Calculated properties

formula	functional	remark	barrier to pass through the sheet from its deepest site [eV]
individual V atom on a free-standing 1H-MoTe₂ monolayer in which O occupies one Te site of the upper Te plane	r2SCAN+rVV10	not checked against measurements	2.52
Hf/h-BN free-standing monolayer with a pentagon-heptagon grain boundary, tilt angle 21.8°, homoelemental N-N bonds (one Hf atom)	r2SCAN+rVV10	not checked against measurements; the highest hop lies on one face, not in the crossing; assumes that the spin changes freely	4.19
one Pt atom on free-standing pristine monolayer 1H-WSe2, at 4% biaxial tension	r2SCAN+rVV10	not checked against measurements; the top is a crossing of two electronic states; assumes that the spin changes freely	1.16
single W atom on freestanding pristine monolayer PtS₂ in the 1T phase	r2SCAN+rVV10	not checked against measurements; assumes that the spin changes freely; at its deepest site the atom has taken the place of one Pt, which it pushed off	1.97
one titanium atom on free-standing monolayer 1H-MoSe₂ with a vacancy of one molybdenum and all its six selenium neighbours	r2SCAN+rVV10	not checked against measurements; may not be converged; the empty opening is metastable; leaving the opening costs more	0.78
Ga adatom on free-standing 1H-MoTe₂ monolayer with a Mo monovacancy	HSE06+rVV10 on r2SCAN+rVV10 geometries	not checked against measurements; the highest hop lies on one face, not in the crossing; assumes that the spin changes freely; leaving the opening costs more	2.27
one Mo atom on free-standing pristine monolayer 1T-SnS2	RPBE on r2SCAN+rVV10 geometries	not checked against measurements; assumes that the spin changes freely; a lower state that displaces an atom of the sheet isn't counted	2.11